Calculated properties

We ran LAK ΔSCF on r²SCAN geometries on an O atom (of a hydroxyl; neighbours Ga at 1.92 Å (which has 5 O), In at 2.26 Å (6 O), In at 2.54 Å (6 O); H at 1.028 Å; 1.03 Å from the defect) at interstitial H (charge -1; as a hydroxyl; nearest metals Ga at 2.3 Å, Zn at 2.5 Å, Ga at 2.6 Å, In at 2.8 Å and In at 2.8 Å) in non-crystalline In–Ga–Zn oxide with [In]:[Ga]:[Zn] = 3:2:1 (remark: a learned potential made the glass; metals trap two of the electrons, and in HSE06 such forms are almost never as stable as charge +1; includes a lasting rearrangement of the glass; without the cell's charged background, about 0.2 eV higher per unit of positive charge) and found that its O 1s core-level shift (CLS) from the mean O binding energy in the pristine film is 1.41 eV.
We ran HSE06 ΔSCF on r²SCAN+rVV10 geometries on an O atom (in ClMoO2; bonded to Mo, and to Hf of the surface; one of 2 alike) of the adsorbed product of the step O-H* + MoO2Cl2 → O-MoO2Cl* + HCl on monoclinic HfO2(-111) hydroxylated to 2.3 bridged and 2.3 terminal OH groups/nm² (coverage 0.76 × 10¹⁴ cm⁻²) (remark: not checked against measurements; the product may have lower forms) and found that its O 1s core-level shift (CLS) from the line of O bound to Mo in gas-phase MoO2Cl2 is -2.41 eV.
When the (V_Zn + Ga_Zn) complex in InGaZnO4 (P2/m, #10) (Ga and Zn ordered in rows, charge -1, atom: O with 3 Ga at 1.85 to 2.03 Å, 2.0 Å from the defect) is calculated with PBEsol ΔSCF on r²SCAN geometries (remark: such values missed their lab check), the O 1s core-level shift relative to the same site in the perfect crystal is -0.40 eV and the O 1s binding energy minus its site-averaged value in the defect-free lattice is -0.14 eV.
When an O atom (in C3H9HfO3; bonded to C and Hf; one of 3 alike) of the adsorbed product of the step N-H* + Hf(OMe)4 → N-Hf(OMe)3* + MeOH on β-Si3N4 (0001) facet functionalized with NH2 at 6.0/nm² and NH at 6.0/nm² (coverage 0.67 × 10¹⁴ cm⁻²) is calculated with PBEsol ΔSCF on r²SCAN+rVV10 geometries (remark: not checked against measurements; the product may have lower forms), the O 1s core-electron binding energy shift (ΔCEBE) relative to O bonded to both C and Hf in gas-phase tetramethoxyhafnium is -2.41 eV.
When an O atom (bonded to C, and to Al of the surface; accepting an H bond from O) of intact adsorbed acetylacetone (enol) on bare (110) face of RuAl (coverage 1.00 × 10¹⁴ cm⁻²) is calculated with RPBE ΔSCF on r²SCAN+rVV10 geometries (remark: not checked against measurements), the core-level O 1s binding-energy shift (relative to O bonded to C in gaseous Hacac, after adding the adsorbate-free surface's work function) is -1.62 eV.
When a Sn_Al center in corundum (Al2O3) (charge -1, atom: O with 3 Al at 1.79 to 1.89 Å, 1 Sn at 2.16 Å and 1 O at 2.29 Å, 2.2 Å from the defect) is calculated with PBEsol ΔSCF on r²SCAN geometries (remark: such values missed their lab check), the O 1s binding energy shift with respect to the pristine bulk is -1.35 eV.
When the (Li_Zn + Al_Zn) complex in wurtzite ZnO (charge 0, atom: O with 1 Al at 1.76 Å, 2 Zn at 1.99 Å and 1 Li at 2.10 Å, 1.8 Å from the defect) is calculated with HSE06 ΔSCF on r²SCAN geometries (remark: such values missed their lab check), the O 1s binding energy shift with respect to the pristine bulk is 0.17 eV.
We ran LAK ΔSCF on r²SCAN geometries on an O atom (of a hydroxyl; neighbours Zn at 2.05 Å (which has 4 O), Zn at 2.05 Å (4 O), Zn at 2.15 Å (4 O); H at 0.987 Å; 0.99 Å from the defect) at interstitial H (charge +1; as a hydroxyl; nearest metals Zn at 2.5 Å, Zn at 2.5 Å, Zn at 2.6 Å, Zn at 2.7 Å and Ga at 3.2 Å) in non-crystalline In–Ga–Zn oxide with [In]:[Ga]:[Zn] = 1:1:4 (remark: a learned potential made the glass; without the cell's charged background, about 0.2 eV higher per unit of positive charge) and found that its O 1s core-level shift (CLS) from the mean O binding energy in the pristine film is 1.78 eV.